First-principles data

CdBeSSe [R3m, #160] was studied in GGA-PBEsol, where its single-crystal elastic constant C13 equals 44.63 GPa, its single-crystal elastic constant C33 equals 143.6 GPa, its single-crystal elastic constant C44 equals 24.04 GPa, its Poisson's ratio (Voigt–Reuss–Hill average) equals 0.318, its polycrystalline longitudinal sound velocity equals 4.685 km/s and its S-wave velocity of the polycrystalline material equals 2.420 km/s.
Within GGA-PBEsol, TiSiC₂ [P-4m2, #115] is found to have a single-crystal elastic constant C13 of 138.2 GPa, a single-crystal elastic constant C33 of 300.3 GPa, a single-crystal elastic constant C44 of 47.24 GPa, a Poisson's ratio (Voigt–Reuss–Hill average) of 0.363, a polycrystalline longitudinal sound velocity of 8.627 km/s and a S-wave velocity of the polycrystalline material of 4.006 km/s.
Within LDA, GaB2N2P [I-4m2] is found to have a single-crystal elastic constant C13 of 143.9 GPa, a single-crystal elastic constant C33 of 434.5 GPa, a single-crystal elastic constant C44 of 207.0 GPa, a Poisson's ratio (Voigt–Reuss–Hill average) of 0.196, a Vickers hardness (empirical model) of 25.92 GPa and a polycrystalline longitudinal sound velocity of 10.11 km/s.
indium aluminum nitride (In₂AlN₃) [P-3m1, #164] (uniaxial strain ∥ [0001]: -1.2%) was studied in GGA-PBEsol, where its single-crystal elastic constant C13 equals 107.6 GPa, its single-crystal elastic constant C33 equals 427.0 GPa, its single-crystal elastic constant C44 equals 118.7 GPa, its total energy per atom referenced to zero strain equals 1.964 meV/atom, its uniaxial stress (tension positive) equals -4.625 GPa and its Poisson's ratio (Voigt–Reuss–Hill average) equals 0.257.